Computed values

DFT (r2SCAN) run on Al6Sc4MgO16 (#13) finished: optical dielectric constant calculated with r2SCAN = 3.32
DFT (r2SCAN) run on CeLi2Cl6 (#136) finished: optical dielectric constant calculated with r2SCAN = 3.52
DFT (r2SCAN) run on Mg2YCa4LiS8 (#12) finished: optical dielectric constant calculated with r2SCAN = 4.86
DFT (r2SCAN) run on KNaAgSeCl (Cmc21) finished: optical dielectric constant calculated with r2SCAN = 5.00
DFT (r2SCAN) run on In7Cd2Ag4Li6AsSe4S16 (#82) finished: optical dielectric constant calculated with r2SCAN = 6.13
DFT (r2SCAN) run on SnZrS3 (#62) finished: optical dielectric constant calculated with r2SCAN = 8.49
DFT (r2SCAN) run on Zn6HgO7 (#4) finished: optical dielectric constant calculated with r2SCAN = 4.89
DFT (r2SCAN) run on As2Te3 (arsenic tritelluride) (#14) finished: optical dielectric constant calculated with r2SCAN = 14.93
DFT (r2SCAN) run on Ti13W2O32 (C2) finished: optical dielectric constant calculated with r2SCAN = 5.84
DFT (r2SCAN) run on HgCdSi2As4 (Pc) finished: optical dielectric constant calculated with r2SCAN = 13.55
DFT (r2SCAN) run on triclinic strontium pyrovanadate finished: optical dielectric constant calculated with r2SCAN = 3.42
DFT (r2SCAN) run on SeO2 (selenium(IV) oxide) (#135) finished: optical dielectric constant calculated with r2SCAN = 3.92
DFT (r2SCAN) run on MgRb2Br4 (#139) finished: optical dielectric constant calculated with r2SCAN = 2.78
DFT (r2SCAN) run on α-magnesium diphosphate (#14) finished: optical dielectric constant calculated with r2SCAN = 2.59
DFT (r2SCAN) run on AlZn2CuSe4 (#121) finished: optical dielectric constant calculated with r2SCAN = 6.71
DFT (r2SCAN) run on RbAgZrSeS2 (Pnma) finished: optical dielectric constant calculated with r2SCAN = 6.16